crystal  system  functional  remark  ΔE<sub>sub</sub> [eV]
ScSbSe<sub>2</sub>Te  S at the Te position (next to 3 Sb) in a sheet, 1 in 6  AM05  doubtful: it includes the strain energy of another functional's geometry  -0.28